Calculated properties

Compound	Symmetry	System	Theory	Result
Rb2Ti6O13	C2/m	neutral Ti vacancy (site 1 of 3), 42-atom cell, from the pure elements	GGA-PBEsol	defect formation energy 12.9 eV
(001) ZrTa5Ru6 surface	P2/m	6.8 Å slab	HISS	work function 4.9 eV